crystal & space group & system & functional & energy of hydrolysis to SiH4 [eV per H₂O] \\
\hline
Lu$_{3}$Os$_{4}$Si$_{13}$ & #223 & anion: Si & r²SCAN & -2.51 \\